Calculated properties

YFBr$_{2}$ in P6$_{3}$/mmc, no. 194, freestanding sheet, 1 layer thick | HSE06+D3 | electron affinity: 3.13 eV
SrBe2N2 in I4/mcm, (100) surface, 11.2 Å film | DFT-LDA | electron affinity: 3.30 eV
barium zinc antimonide (BaZn$_{2}$Sb$_{2}$) in Pnma, no. 62, (010) slab, 6.7-Å-thick slab | HSE06 hybrid DFT | electron affinity: 3.08 eV
scandium indium telluride (ScInTe$_{2}$) in R$\bar{3}$m, no. 166, (11$\bar{2}$0) slab, 10.4-Å-thick slab | r2SCAN meta-GGA | electron affinity: 3.86 eV
CaAl2Te4, (100) film, about 12 Å thick (on the ordered crystal's own axes) | MS-B86bl | electron affinity: 3.63 eV
KRhSe2 in R3m, (11-20) surface, 7.7 Å film | r2SCAN+D3(BJ) | electron affinity: 3.23 eV
BaSnF6 in Fm-3m, (001) surface, 4.5 Å film | DFT-LDA | electron affinity: 3.21 eV
barium copper oxide (Ba$_{2}$Cu$_{2}$O$_{3}$) in C2/m, no. 12, (100) slab, 12.9-Å-thick slab | SG4 | electron affinity: 1.62 eV
SrI2 in R-3m, sheet, 2 layers | rVV10 | electron affinity: 2.99 eV
barium aluminum sulfide (BaAl$_{2}$S$_{4}$) in I422, no. 97, (100) slab, 7.7-Å-thick slab | r2SCAN+D4 | electron affinity: 2.59 eV
beryllium zinc sulfide (BeZn$_{2}$S$_{3}$) in Imm2, no. 44, (010) slab, 16.5-Å-thick slab | DFT-LDA | electron affinity: 3.52 eV
hafnium titanium sulfide (HfTiS$_{4}$) in P2$_{1}$, no. 4, (100) slab, 17.4-Å-thick slab | r2SCAN meta-GGA | electron affinity: 5.63 eV
CaPS$_{3}$ in R$\bar{3}$, no. 148, freestanding sheet, 3-layer | HSE06+D3 | electron affinity: 3.57 eV
HfSn$_{4}$S$_{9}$Se, neutral v$_{\mathrm{S}}$ (site 2 of 9) in a sheet, periodic cell with 30 atoms | DFT (PBEsol) | electron affinity: 5.24 eV
(110) CaPSe$_{3}$ surface in P2$_{1}$/c, no. 14, 9.0-Å-thick slab | HSE06 hybrid DFT | electron affinity: 4.75 eV
Sb2SeTe2 in C2/m, sheet, 1 layer | DFT-LDA | electron affinity: 4.50 eV
yttrium hafnium oxide (Y$_{2}$HfO$_{5}$) in Cmcm, no. 63, (001) slab, 16.1-Å-thick slab | DFT (PBEsol) | electron affinity: 1.22 eV
cesium bromide (CsBr$_{3}$) in R$\bar{3}$m, no. 166, (11$\bar{2}$0) slab, 12.8-Å-thick slab | r2SCAN+D3(BJ)-ATM+SOC | electron affinity: 4.20 eV
magnesium mercury zinc selenide (Mg$_{2}$HgZn$_{2}$Se$_{5}$) in I$\bar{4}$m2, no. 119, (100) slab, 6.2-Å-thick slab | SOGGA | electron affinity: 3.94 eV
(001) CuSnSbSe$_{3}$ surface in P2$_{1}$/m, no. 11, 8.7-Å-thick slab | DFT (PBEsol) | electron affinity: 4.11 eV
In7GaSe5S3, sheet | HSE06 hybrid DFT (remark: doubtful) | electron affinity: 4.12 eV
WMoS4 in Cm, sheet, 1 layer | HSE06+D3 | electron affinity: 3.90 eV
beryllium mercury zinc sulfide (Be$_{2}$HgZnS$_{4}$) in Cm, no. 8, (010) slab, 3.7-Å-thick slab | HSE06 hybrid DFT | electron affinity: 3.10 eV
Sn2GeSiO8 in Imm2, (100) surface, 9.7 Å film | HSE06 hybrid DFT | electron affinity: 5.24 eV
In$_{2}$SeS, freestanding sheet | rSCAN | electron affinity: 4.42 eV
hafnium platinum sulfide (Hf$_{3}$PtS$_{8}$), neutral v$_{\mathrm{Hf}}$ (site 1 of 2) in a sheet, periodic cell with 36 atoms | r2SCAN meta-GGA | electron affinity: 4.95 eV
(11$\bar{2}$0) TiMo$_{2}$SiC$_{4}$ surface in P3m1, no. 156, 8.3-Å-thick slab | EV93 | electron affinity: 3.58 eV
strontium scandium copper telluride (SrScCuTe$_{3}$) in Cmcm, no. 63, (110) slab, 12.1-Å-thick slab | WC | electron affinity: 3.69 eV
Bi3InSb2Te9 in Cm, sheet, 2 layers | r2SCAN+D3(BJ)+SOC (remark: doubtful) | electron affinity: 4.91 eV
(100) In$_{3}$Al$_{2}$AsSb$_{4}$ surface in C2, no. 5, 14.9-Å-thick slab | DFT (PBEsol) | electron affinity: 4.14 eV
(100) wurtzite-derived BeSiN$_{2}$ surface, 5.0-Å-thick slab | r2SCAN meta-GGA | electron affinity: 2.48 eV
(010) SbAlTe$_{3}$ surface in P2$_{1}$/m, no. 11, 6.1-Å-thick slab | HSE12s | electron affinity: 4.38 eV